Simulation summary

Crystal  Space group  System  Theory  Field gradient Vzz at Cl [10²¹ V/m²]  Asymmetry η of the gradient at Cl  Quadrupole coupling of ³⁵Cl [MHz]  Quadrupole resonance frequency of ³⁵Cl [MHz]
SnClF  Pnma, orthorhombic  element: Cl  r2SCAN+rVV10  9.64  0.02  19.05  9.53